r²SCAN molecular dynamics run on fluorinated monoclinic HfO2(001), with 7.6 bridging F per nm², recoil ejection of O from the surface, O atom 1.71 Å below the topmost atom, with 3 O-Hf bonds to the surface, 12.16 eV recoil along the outward surface normal, 1.06 nm² cell, 0 K, single trajectory finished: kinetic energy of the O along the normal (at 45.47 fs) = 1.58 eV, kinetic energy of the O along the normal (at 58.73 fs) = 1.05 eV, kinetic energy of the O along the normal (at 74.39 fs) = 0.77 eV